Calculated properties

O interstitial in amorphous In-Zn-O (In:Zn = 2:1), charge 0, as a peroxide ion, with O bonded to In at 2.16 Å, In at 2.36 Å, In at 2.43 Å, In at 2.57 Å, and O bonded to In at 2.20 Å, In at 2.31 Å by DFT (r2SCAN) (remark: a learned potential made the glass) → d_O–O 1.521 Å, harmonic wavenumber of the highest localised defect vibration (host immobilised) 823 1/cm, average Bader charge of those O atoms -0.74 e
Ti5Si3 deposition via 5 Ti(C6H6)2(g) + 9 SiH2Cl2(g) → Ti5Si3(s) + 10 C6H6(g) + 6 SiHCl3(g) + 6 H2(g) by RPBE//rev-vdW-DF2 (remark: this method missed its lab check, putting depositions too far uphill) → reaction energy (electronic) -8.31 eV, reaction Gibbs energy at 200 °C with all gaseous species at partial pressures of 1 bar -12.75 eV, reaction Gibbs energy at 300 °C with all gaseous species at partial pressures of 1 bar -13.65 eV, reaction Gibbs energy at 400 °C with all gaseous species at partial pressures of 1 bar -14.55 eV
Nb_4 cluster on clean Si-Co-Si-trilayer-terminated CoSi2(111), best structure from the search, no reaction with the substrate by RPBE (remark: the same calculation in r2SCAN+rVV10 missed its lab check; a much lower form counts as reacted only by a slightly stretched bond; rests on an intact structure that is metastable against reacting with the surface; the flat form isn't level) → binding energy of one atom to the rest of the adsorbed cluster, relative to an isolated adatom (positive if bound) -1.16 eV
GaInO4Zn (P2/m), hafnium–oxygen defect pair (Hf_In–O_i), ordered cation arrangement, at the In site with 6 O nearest neighbours, mean distance 2.19 Å, net magnetization 1 μB in charge state 0 and 0 μB in charge state -1 by DD-r²SCAN (remark: one charge is never the lowest (negative U); such values missed their lab check) → emission linewidth at 0 K for hole capture by the -1 charge state 0.49 eV
Ag (Fm-3m), free-standing (111) slab, 0.71 nm thick,, slab of 3 atomic layers, ordered O adlayer (6.9 atoms/nm²) on the top surface by DFT (r2SCAN) (remark: magnetic here, unlike the bulk, perhaps spuriously) → geometry-optimised interlayer separation (layers 1 and 2 from the top) 2.358 Å, geometry-optimised interlayer separation (layers 2 and 3 from the top) 2.343 Å
HfSiO4 (I41/amd), P on Si's site next to a vacancy of Si, charge 0, spin 1/2, about C1 symmetry, nucleus: Hf with 8 O at 1.94 to 2.39 Å, 4.29 Å from the atom with the most spin by r²SCAN on HSE06 geometries → net unpaired spin inside the atomic Voronoi polyhedron 0.003 electrons
RuSi (Pm-3m), cadmium incorporated on the ruthenium sublattice by DFT (r2SCAN) → Cd Bader charge 0.23 e, local magnetic moment on Cd 0 μB, Ω_rel 9.3 Å^3, shortest cadmium-silicon distance 2.64 Å, shortest cadmium-ruthenium distance 2.92 Å
4H-CSi, platinum incorporated on the silicon sublattice, 4H polytype, charge 0, spin 1, on the hexagonal site of Si, about Cs symmetry, nucleus: Pt with 4 C at 2.03 to 2.09 Å, part of the defect and with the most spin by DD-PBE0 on HSE06 geometries (remark: the ground state is unsure) → net unpaired spin inside the atomic Voronoi polyhedron 0.641 electrons
bare (010) face of beta-Ga2O3, surface Ga atom (bonded to 5 O; 1.7 Å below the adsorbate-free surface's top heavy atom) beside reacted GaEt3 (split into C4H10Ga (on O) and C2H5 (on Ga)), at a coverage of 0.73/nm² by r²SCAN ΔSCF on r²SCAN+rVV10 geometries (remark: its lab check passed, but had no case like this; the surface is metastable, as it has a lower form; other products may be lower) → ΔEB(Ga 2p3/2) relative to the substrate line 0.39 eV, initial-state contribution to the Ga 2p3/2 core-level shift relative to the substrate peak 0.44 eV, ΔBE_final(Ga 2p3/2) vs. substrate peak -0.05 eV
the reaction SiFI* → SiF* + I* on Si-terminated Mo5Si3(110) by harmonic transition-state theory on RPBE//rev-vdW-DF2 → base-10 logarithm of the forward reaction rate constant in s⁻¹ at 200 °C 8.5, base-10 logarithm of the forward reaction rate constant in s⁻¹ at 300 °C 9.1, base-10 logarithm of the forward reaction rate constant in s⁻¹ at 400 °C 9.6, log10 of the backward rate constant in site⁻¹ s⁻¹ at 300 °C and unit coverages 5.3
α-Al2O3 (R-3c), magnesium–yttrium defect pair (Mg_Al–Y_Al), lowest-energy configuration for each charge state by hybrid DFT (HSE06) (remark: its two charges lie on unlike sites or axes; not checked against measurements) → (0/-1) charge transition level above the VBM 1.10 eV, ∂(ε(0/-1) − E_VBM)/∂P 8 meV/GPa, pressure coefficient of the energy separation from the (0/-1) level up to the CBM 44 meV/GPa
a free-standing (-111) film of 6 cation layers cut from monoclinic (P21/c) ZrO2, bare, doped with 2 Gd for Zr and 1 O vacancy per 44 Å² cell, dopants in the second cation layer by r²SCAN+rVV10 (remark: not checked against measurements; includes a move of the O vacancy to the surface; the k-mesh can miss a band edge; 4f levels left out) → EA (surface nearest the dopants) 2.48 eV, calculated band gap (counting any surface states) 4.0 eV